Calculated properties

rev-vdW-DF2 gives InGa2P3 in Imm2 a cell volume per atom of 22.5 Å3/atom.
GGA-PBEsol predicts that In3As2Sb in P3m1 has a K0 of 50 GPa.